Simulation summary

Task: estimate the RPBE result for atomic Br adsorbed on bare CoSi2(111), ending in a Si-Co-Si trilayer (0.91/nm² coverage).
Answer: shortest bond from adsorbate Br to surface Si 2.40 Å

Task: estimate the DFT-r2SCAN result for an O atom (bonded to 2 In and 1 Ga; 2.42 Å from the defect) at interstitial H (charge -1; as H on metal; nearest metals In at 1.9 Å, In at 1.9 Å, Zn at 2.9 Å, Ga at 3.1 Å and Zn at 3.7 Å) in amorphous phase of InGaZnO4 (270 K/ps quench) (remark: such values missed their lab check; a learned potential made the glass; usually not the lowest form at this charge).
Answer: ¹⁷O C_Q 4.69 MHz and electric-field-gradient (EFG) asymmetry η 0.54

Task: estimate the ωB97X-D3(BJ) result for gaseous ZnH2 (name: zinc dihydride).
Answer: stockholder (Hirshfeld) charge on Zn 0.35 e and net charge on each H atom from Hirshfeld population analysis -0.18 e

Q: What does ωB97M-V//r2SCAN+rVV10 give for butanal adsorbed on amorphous SiO2 with 2.1 OSiMe3 and 2.1 OH per nm² (coverage 0.69 per nm², reacted: C5H11O (with CH3 from the surface, on Si)) (remark: not checked against measurements; one small patch, and a learned potential made the glass; the surface is metastable, as it has a lower form; other products may be lower)?
A: The energy of reactive adsorption from the gas phase, negative for exothermic adsorption is -1.96 eV.

Task: estimate the DFT-HSE06 result for the P21/c monoclinic phase of ZrO2 with Be dopants at 9.38% of cation sites and charge-neutralizing O vacancies at 4.69% of sites (unstressed, disorder represented by a single Zr29Be3O61 quasirandom cell) (remark: not checked against measurements).
Answer: direction-averaged optical permittivity 4.27

Q: What does B3LYP-D4/C-PCM give for the second transition state in the aqueous cleavage of the Y-O bond of Y(OH)F(H2O)-OY(OH)2(H2O) (a cluster model of Y2O3) by HF2⁻ (3 further explicit waters, etchant at 1 mol/L, a path on which the metal first binds the new group; at this point: Y-F forms)?
A: The interatomic distance r(Y-O) for the bond to the departing group is 2.296 Å, the unsigned wavenumber of the imaginary mode is 94 cm^-1, the forming Y–F bond distance is 3.277 Å and the angle between the incoming and leaving groups at the reaction center is 86 deg.

Task: estimate the r2SCAN + T-matrix and Boltzmann transport result for scandium incorporated on the indium sublattice in cubic indium oxide (In position of site symmetry C2, charge state 0, defect density 1E20/cm³) (remark: this method missed its lab check).
Answer: average phonon-defect scattering rate at 0.5 THz 0.0060 ns⁻¹, average phonon-defect scattering rate at 1 THz 0.091 ns⁻¹, average phonon-defect scattering rate at 1.5 THz 0.45 ns⁻¹, average phonon-defect scattering rate at 2 THz 1.5 ns⁻¹, average phonon-defect scattering rate at 3 THz 8.9 ns⁻¹ and average phonon-defect scattering rate at 4 THz 27 ns⁻¹

Q: What does PBEsol + Boltzmann transport with a constant relaxation time give for CsTe2O6 [Fd-3m] (r2SCAN structure) (remark: the same calculation in r2SCAN missed its lab check on Hall coefficients for a constant mean free path; the mean Hall coefficient's sign depends on the scattering that is assumed)?
A: The ordinary Hall coefficient R0 in the weak-field limit at 295 K (negative for electron-like carriers) is -19.0 ×10⁻¹⁰ m³/C.